At the DFT-PBEsol level, NiAs-type platinum monobismuthide (P = 4.5 GPa) shows a mean density of states in a window of roughly ±0.2 eV centred on E<sub>F</sub> of 0.447 states/eV per atom and an average band velocity magnitude at E<sub>F</sub> of 9.119 10⁵ m/s.